Computed values

| compound | symmetry | functional | atomic volume [Å³/atom] |
|---|---|---|---|
| Co2NbScSb2 | Pmn2_1, #31 | PET-OMat-S (machine-learned potential) | 18.2 |